First-principles data

| Crystal | Space group | Theory | Result |
|---|---|---|---|
| K3Sm2YSe6 | C2/m | r2SCAN+rVV10 | minimum Y–Se interatomic distance 2.89 Å; minimum Sm–Se interatomic distance 2.93 Å; minimum K–Se interatomic distance 3.27 Å |
| Ba2Pd12P7 | P-3 | DFT-r2SCAN | density of states at the Fermi level 0.59 per eV per atom |
| monoclinic Zr6Ni2N | C2/m, no. 12 | DFT-r2SCAN | Ni-site V_zz 5.93 ×10²¹ V/m²; η_Q(Ni) 0.69; abs(C_Q) for Ni 23.2 MHz; highest NQR transition frequency for Ni 12.5 MHz; N-site V_zz 0.37 ×10²¹ V/m²; η_Q(N) 0.78 |
| tetragonal Ca2Cu4GeP3 | P-4m2, no. 115 | DFT-r2SCAN | interband imaginary permittivity ε″ at 3 eV 13; interband imaginary permittivity ε″ at 5 eV 8.3 |
| trigonal LaY(PO4)2 | P-3m1, no. 164 | DFT-r2SCAN | electron effective mass m* 5.90 mₑ |
| orthorhombic SrMgPtGa2 | Imm2, no. 44 | DFT-r2SCAN | elastic tensor component C44 35.2 GPa; elastic tensor component C55 30.3 GPa; elastic tensor component C66 26.0 GPa |
| tetragonal TiV5W4 | P4/mmm, no. 123 | DFT-r2SCAN | net spin moment 0.23 μB/atom |
| orthorhombic Mn3PdAl4 | Pmmm, no. 47 | DFT-r2SCAN | Pd-site V_zz 9.43 ×10²¹ V/m²; η_Q(Pd) 0.28; abs(C_Q) for Pd 151 MHz; highest NQR transition frequency for Pd 44.5 MHz |
| Rb2CeCrO4 | P-3m1 | r2SCAN+U | heat of formation -2.31 eV/atom |
| monoclinic NiV2Te6 | C2/m, no. 12 | r2SCAN+rVV10 | per-atom electron population of the occupied Te(5p) states 4.2; occupied Te 5p band center relative to the Fermi level -3.14 eV |
| monoclinic AlH5 | P2/m, no. 10 | r2SCAN+rVV10 | effective mass of electrons along the crystallographic a axis 0.24 mₑ; electron mass parallel to the b-axis 0.33 mₑ; effective mass of electrons along the ab-plane normal 16 mₑ |
| cubic ZrNiRhAl | F-43m, no. 216 | DFT-r2SCAN | PDOS(E_F) of zirconium 4d orbitals per eV per atom of Zr 0.20; PDOS(E_F) of nickel 3d orbitals per eV per atom of Ni 0.22; PDOS(E_F) of rhodium 4d orbitals per eV per atom of Rh 0.24; PDOS(E_F) of aluminum 3p orbitals per eV per atom of Al 0.13 |